We ran HSE06 hybrid DFT on the RhNi3Si2 (010) surface (No. 26) (13.8 Å film) (remark: doubtful: it includes the strain energy of another functional's geometry) and found that its specific surface energy is 2.29 J m⁻². We ran HSE06 hybrid DFT on a N atom occupying an O lattice site (NO) (site 1 of 3) in SrAl2O4 (No. 40) (3.12% N) and found that its lattice parameter a is 8.506 Å, its length of lattice vector b is 8.876 Å, its lattice parameter c is 5.161 Å, its doped-site bond distance d_avg, averaged over the 2 nearest neighbours is 1.839 Å and its relative change in volume per atom is 0.667 %.